DFT results

| formula | symmetry | case | functional | remark | result | measured |
|---|---|---|---|---|---|---|
| sodium platinum selenide Na2PtSe2 | No. 36 | uniaxial [010] strain of -1.2% | DFT (PBEsol) | without LO-TO splitting | highest zone-center phonon frequency 225 cm⁻¹ | - |
| fluorite-type nickel disilicide | - | +2% (001) biaxial strain | WC | - | density of states within about 0.2 eV of the Fermi level 0.297 states/eV per atom; mean Fermi velocity 6.588 10⁵ m/s | - |
| Ge3Si3C2 | No. 25 | at 6 gigapascals | hybrid DFT (HSE06) | doubtful | theoretical band gap 0.3 eV | - |
| Cd3HgS2Se2 | R3m | - | DFT (PBEsol) | without LO-TO splitting | highest zone-center phonon frequency 284 cm⁻¹ | - |
| lanthanum oxide La4O | No. 221 | - | DFT (r2SCAN) | - | lattice constant a 5.199 Å; density 6.756 g/cm³; mean distance to the nearest neighbour 2.815 Å; shortest distance from O to its first shell of neighbours 2.599 Å; longest distance from O to its first shell of neighbours 2.599 Å | - |
| LiGaTe2 (lithium gallium telluride) | No. 166 | - | PET-MAD-S 1.6 (machine-learned potential) | - | lowest optical phonon at the zone centre (negative if imaginary) 44.63 cm⁻¹ | - |
| BiNbO4 | P2/c | - | DFT (r2SCAN) | - | mean electron effective mass 1.30 electron masses | - |
| K2Li2MgZnTe4 | No. 8 | - | vdW-DF-C09 | - | mean electron effective mass 0.18 electron masses | - |
| Ga4AlN2As3 | No. 160 | - | DFT (r2SCAN) | - | lattice constant a 3.693 Å; lattice constant c 45.49 Å; density 5.180 g/cm³; mean distance to the nearest neighbour 2.145 Å; shortest distance from Al to its first shell of neighbours 1.871 Å; longest distance from Al to its first shell of neighbours 1.871 Å | - |
| Rh3Cu | P4/mmm | on the lattice of Ag3Cu | MS0 | - | density of states within about 0.2 eV of the Fermi level 1.095 states/eV per atom | - |
| Au2AgZn | P4/mmm | - | hybrid DFT (HSE06) | - | density of states within about 0.2 eV of the Fermi level 0.233 states/eV per atom; mean Fermi velocity 12.90 10⁵ m/s | - |
| MgSiO3 (magnesium metasilicate) | No. 155 | at 6 gigapascals | evGW0@r2SCAN | - | theoretical band gap 9.0 eV | MgSiO3 (enstatite, Pbca) at ambient pressure: band gap 8.8 eV (300 K, normal-incidence specular reflectance) |
| Cd-Sn compound Cd7Sn3 | No. 12 | - | PET-OMat-S (machine-learned potential) | - | shear modulus (Hill average) 5.78 GPa; Young's modulus (Hill average) 16.61 GPa; Poisson's ratio (Hill average) 0.436; longitudinal speed of sound in a polycrystal 2.582 km/s; transverse speed of sound in a polycrystal 0.868 km/s; elastic Debye temperature 100.9 K | - |
| lithium silver bromide Li4AgBr5 | No. 160 | - | DFT (PBEsol) | - | volume 25 Å³ per atom | - |
| titanium niobium molybdenum nitride Ti4NbMo3N4 | No. 107 | - | BEEF-vdW | - | theoretical band gap 0.0 eV | - |
| Mg-Mn-Pt compound MgMnPt2 | No. 47 | - | DFT (PBEsol) | - | net magnetic moment 0.0 μB per atom | - |
| Sr-Ca-Cd compound SrCaCd2 | No. 38 | at the lattice parameters of SrCaAg2 | hybrid DFT (HSE06) | - | theoretical band gap 0.0 eV | - |
| Mg-Pt-Ni compound MgPt2Ni | No. 12 | - | SOGGA | - | volume 14 Å³ per atom | - |
| Mg-Ta-Rh compound MgTaRh2 | No. 225 | - | BEEF-vdW | - | formation energy -0.6 eV per atom | - |
| Nb-Ru compound Nb2Ru | No. 69 | - | DFT (LDA) | - | density of states within about 0.4 eV of the Fermi level 0.919 states/eV per atom | - |
| Mo-Ru compound MoRu | No. 221 | at the lattice parameters of VRu | DFT (PBEsol) | without LO-TO splitting | highest zone-center phonon frequency 67 cm⁻¹ | - |
| Nb-Re compound Nb2Re3 | No. 12 | - | DFT (r2SCAN) | - | formation energy -0.1 eV per atom | - |
| Cd3HgSSe3 | No. 38 | - | DD-PBE0 | - | theoretical band gap 1.0 eV | - |
| strontium iron antimonide SrFe2Sb2 | No. 164 | at the lattice parameters of SrMn2Sb2 | PBEsol+SOC | - | density of states within about 0.2 eV of the Fermi level 0.787 states/eV per atom; largest spin moment on one atom 2.566 μB; largest orbital moment on one atom, in size 0.106 μB | - |